crystal, theory, remark, thermochemical reaction threshold ΔE(0 K) [eV]
reaction Sb(SiH3)3(g) + e⁻ → Sb(SiH3)2(g) + SiH3⁻(g), B2GP-PLYP-D3(BJ)//ωB97X-D3(BJ), not checked against measurements, 1.31